*SiH₃CH₃ → *SiH₂CH₃ + *H on t-WSi₂(112) (tetragonal phase, Si-terminated) by rev-vdW-DF2 → Si-H distance in the transition state (breaking bond) 1.67 Å, magnitude of the transition state's imaginary frequency (rigid slab) 207 cm-1, net Bader charge on the adsorbate in the transition state -0.21 e, zero-point correction to the forward barrier -0.08 eV
the reaction SiH2Cl2* → SiHCl2* + H* on Si/Ti-terminated C54-TiSi2(131) (axes a < b < c) by rev-vdW-DF2 (remark: it probably has a faster way to split) → Si-H distance in the transition state (breaking bond) 1.81 Å, magnitude of the transition state's imaginary frequency (rigid slab) 15 cm-1, net Bader charge on the adsorbate in the transition state -0.89 e, zero-point correction to the forward barrier -0.02 eV
decomposition of chemisorbed or physisorbed SiH₂F₂ to surface-bound SiHF₂ and H on Co/Si-terminated CoSi(100) by rev-vdW-DF2 (remark: it probably has a faster way to split) → Si-H distance in the transition state (breaking bond) 2.22 Å, magnitude of the transition state's imaginary frequency (rigid slab) 300 cm-1, net Bader charge on the adsorbate in the transition state -0.26 e, zero-point correction to the forward barrier -0.11 eV
Ir(111): SiHOC(CH₃)(CHC(CH₃)(O))* -> SiOC(CH₃)(CHC(CH₃)(O))* + H* by rev-vdW-DF2 → Si-H distance in the transition state (breaking bond) 1.60 Å, magnitude of the transition state's imaginary frequency (rigid slab) 487 cm-1, net Bader charge on the adsorbate in the transition state 0.69 e, zero-point correction to the forward barrier -0.08 eV
surface reaction Si₃H₈(ads) + Br(ads) → SiH₃SiH₂SiH₂(ads) + HBr(ads) on Si-terminated TiSi(210) (lattice parameters b < c < a) by rev-vdW-DF2 (remark: a lower path, on which other bonds change too, may exist) → Si-H distance in the transition state (breaking bond) 2.25 Å, H-Br distance in the transition state (forming bond) 1.49 Å, magnitude of the transition state's imaginary frequency (rigid slab) 488 cm-1, net Bader charge on the adsorbate in the transition state -1.23 e, zero-point correction to the forward barrier -0.11 eV
reaction SiHI2* → SiI2* + H* on Si-terminated ZrSi2(021) (axes c < a < b) by rev-vdW-DF2 → Si-H distance in the transition state (breaking bond) 2.23 Å, magnitude of the transition state's imaginary frequency (rigid slab) 22 cm-1, net Bader charge on the adsorbate in the transition state -0.79 e, zero-point correction to the forward barrier -0.07 eV
surface reaction SiH₂F* → SiHF* + H* on the Si-terminated MnP-type RhSi(011) surface (axes b < a < c) by rev-vdW-DF2 (remark: the saddle is mainly another motion than the bond's breaking) → Si-H distance in the transition state (breaking bond) 1.70 Å, magnitude of the transition state's imaginary frequency (rigid slab) 107 cm-1, net Bader charge on the adsorbate in the transition state 0.01 e, zero-point correction to the forward barrier -0.05 eV
reaction of adsorbed Si₂H₆ with adsorbed Cl to give adsorbed SiH₃SiH₂ and HCl on silicon-terminated IrSi(011) (lattice constants b < a < c) by rev-vdW-DF2 → Si-H distance in the transition state (breaking bond) 1.95 Å, H-Cl distance in the transition state (forming bond) 1.59 Å, magnitude of the transition state's imaginary frequency (rigid slab) 864 cm-1, net Bader charge on the adsorbate in the transition state -0.35 e, zero-point correction to the forward barrier -0.10 eV
Rh(211): SiHOC(CH₃)(CHC(CH₃)(O))* -> SiOC(CH₃)(CHC(CH₃)(O))* + H* by rev-vdW-DF2 → Si-H distance in the transition state (breaking bond) 2.01 Å, magnitude of the transition state's imaginary frequency (rigid slab) 67 cm-1, net Bader charge on the adsorbate in the transition state 0.41 e, zero-point correction to the forward barrier -0.01 eV
the reaction SiH4* + I* → SiH3* + HI* on Si-terminated tetragonal MoSi2(112) by rev-vdW-DF2 → Si-H distance in the transition state (breaking bond) 1.88 Å, H-I distance in the transition state (forming bond) 1.94 Å, magnitude of the transition state's imaginary frequency (rigid slab) 582 cm-1, net Bader charge on the adsorbate in the transition state -0.16 e, zero-point correction to the forward barrier -0.11 eV
the reaction cyclo[C(CH2CH3)(SiH2)CHCHCHCH]* → cyclo[C(CH2CH3)(SiH)CHCHCHCH]* + H* on Si-terminated CoSi2(111) by rev-vdW-DF2 → Si-H distance in the transition state (breaking bond) 2.68 Å, magnitude of the transition state's imaginary frequency (rigid slab) 160 cm-1, net Bader charge on the adsorbate in the transition state -0.32 e, zero-point correction to the forward barrier -0.04 eV
elementary step Si₃H₈* + * → SiH₃SiHSiH₃* + H* on NbSi₂(101̄2) with Si termination by rev-vdW-DF2 (remark: it probably has a faster way to split) → Si-H distance in the transition state (breaking bond) 1.58 Å, magnitude of the transition state's imaginary frequency (rigid slab) 265 cm-1, net Bader charge on the adsorbate in the transition state -1.17 e, zero-point correction to the forward barrier -0.05 eV
reaction cyclo[CH(SiH)CHCHCHCH]* → cyclo[CH(Si)CHCHCHCH]* + H* on Ni/Si-terminated NiSi(010) (axes b < a < c) by rev-vdW-DF2 → Si-H distance in the transition state (breaking bond) 1.77 Å, magnitude of the transition state's imaginary frequency (rigid slab) 776 cm-1, net Bader charge on the adsorbate in the transition state -1.16 e, zero-point correction to the forward barrier -0.11 eV
SiH₄_ad → SiH₃_ad + H_ad on δ-Ni₂Si (100) (Ni-terminated, axes b < a < c) by rev-vdW-DF2 → Si-H distance in the transition state (breaking bond) 2.10 Å, magnitude of the transition state's imaginary frequency (rigid slab) 310 cm-1, net Bader charge on the adsorbate in the transition state 0.00 e, zero-point correction to the forward barrier -0.04 eV
the reaction SiH2F2* → SiHF2* + H* on Si-terminated PtSi(011) (axes b < a < c) by rev-vdW-DF2 → Si-H distance in the transition state (breaking bond) 1.68 Å, magnitude of the transition state's imaginary frequency (rigid slab) 181 cm-1, net Bader charge on the adsorbate in the transition state -0.24 e, zero-point correction to the forward barrier -0.08 eV
elementary step SiHF₂* + * → SiF₂* + H* on Mo₃Si(110) with Si termination by rev-vdW-DF2 → Si-H distance in the transition state (breaking bond) 2.81 Å, magnitude of the transition state's imaginary frequency (rigid slab) 28 cm-1, net Bader charge on the adsorbate in the transition state -0.38 e, zero-point correction to the forward barrier -0.05 eV
H-transfer step from adsorbed SiHCl₂ to the Cu(111) surface, SiHCl₂* → SiCl₂* + H* by rev-vdW-DF2 → Si-H distance in the transition state (breaking bond) 2.17 Å, magnitude of the transition state's imaginary frequency (rigid slab) 636 cm-1, net Bader charge on the adsorbate in the transition state -0.11 e, zero-point correction to the forward barrier -0.08 eV
the reaction SiHCl2* → SiCl2* + H* on Si-terminated NiSi2(111) by rev-vdW-DF2 → Si-H distance in the transition state (breaking bond) 1.76 Å, magnitude of the transition state's imaginary frequency (rigid slab) 129 cm-1, net Bader charge on the adsorbate in the transition state -0.46 e, zero-point correction to the forward barrier -0.08 eV
the reaction SiH3* → SiH2* + H* on Sc/Si-terminated ScSi(010) (axes c < a < b) by rev-vdW-DF2 → Si-H distance in the transition state (breaking bond) 1.97 Å, magnitude of the transition state's imaginary frequency (rigid slab) 67 cm-1, net Bader charge on the adsorbate in the transition state -1.13 e, zero-point correction to the forward barrier -0.10 eV
the reaction SiHCl3* → SiCl3* + H* on Mo(111) by rev-vdW-DF2 (remark: it probably has a faster way to split; the saddle is mainly another motion than the bond's breaking; further bonds break past the saddle) → Si-H distance in the transition state (breaking bond) 1.52 Å, magnitude of the transition state's imaginary frequency (rigid slab) 91 cm-1, net Bader charge on the adsorbate in the transition state -0.23 e, zero-point correction to the forward barrier -0.03 eV
the reaction SiH2Cl* → SiHCl* + H* on W(110) by rev-vdW-DF2 → Si-H distance in the transition state (breaking bond) 2.18 Å, magnitude of the transition state's imaginary frequency (rigid slab) 434 cm-1, net Bader charge on the adsorbate in the transition state -0.64 e
decomposition of chemisorbed or physisorbed SiH₂Cl₂ to surface-bound SiHCl₂ and H on Si/Ti-terminated Ti₅Si₃(0001) by rev-vdW-DF2 (remark: the saddle has no imaginary mode on a rigid slab; the program warned about an electronic state; it probably has a faster way to split) → Si-H distance in the transition state (breaking bond) 2.19 Å, net Bader charge on the adsorbate in the transition state -1.32 e, zero-point correction to the forward barrier -0.06 eV
elementary step SiH₂I* + * → SiHI* + H* on TaSi₂(101̄2) with Si termination by rev-vdW-DF2 → Si-H distance in the transition state (breaking bond) 2.20 Å, magnitude of the transition state's imaginary frequency (rigid slab) 328 cm-1, net Bader charge on the adsorbate in the transition state -0.50 e, zero-point correction to the forward barrier -0.08 eV
the reaction SiH3N(CH3)2* → SiH2N(CH3)2* + H* on Ru/Si-terminated CsCl-type RuSi(110) by rev-vdW-DF2 (remark: the saddle has no imaginary mode on a rigid slab; it probably has a faster way to split) → Si-H distance in the transition state (breaking bond) 2.74 Å, net Bader charge on the adsorbate in the transition state -0.16 e, zero-point correction to the forward barrier -0.07 eV